First-principles data

compound & space group & case & theory & result & measured \\
\hline
TiMo$_6$ & Fmmm & - & LDA & near-Fermi-level density of states (DOS, window half-width ≈ 0.2 eV) 0.706 states/eV per atom & - \\
Cu$_2$HgSiS$_4$ & Pmn2$_1$ & palladium replacing mercury, 1 in every 4 substituted & HSE06 & theoretical maximum gap around the Fermi energy 1.006 eV; theoretical E$_{LUMO}$ − E$_{HOMO}$ 0.506 eV & - \\
RhPt2Zn & Cmmm & Ni substituting for Rh, 1 in 8 & HSE06 & near-Fermi-level density of states (DOS, window half-width ≈ 0.4 eV) 0.545 states/eV per atom & - \\
K$_2$BaSnI$_6$ & R3 & calcium replacing potassium (site 1 of 2), 1 in every 6 substituted & r²SCAN & total spin moment per cell 1.001 Bohr magnetons; maximum local spin moment 0.373 Bohr magnetons & - \\
NiAs-type CoS & P6$_3$/mmc & (10$\bar{1}$0)-oriented surface, 14.3 Å slab & MS-PBEl & work function Φ 5.08 eV & CoS (P63/mmc): work function 4.21 eV (powder, UPS) \\
CuInSn & F-43m & (110) surface, 13.4 Å film & LDA & work function Φ 4.34 eV & - \\
HfTaNb$_2$S$_8$ & C2/m & - & r²SCAN & near-Fermi-level density of states (DOS, window half-width ≈ 0.4 eV) 0.358 states/eV per atom & - \\
IrPtSn$_4$ & P4/mmm & (101)-oriented surface, 14.8 Å slab & PBEsol & work function Φ 4.31 eV & - \\